First-principles data

Ca2WTeO8 in I-4, ε_biax = -1% in the (100) plane by GGA-PBEsol => volume 13 Å³/atom
Na6Mn2O7 in Pc by PBE+U => magnetic moment 0.4 μB/atom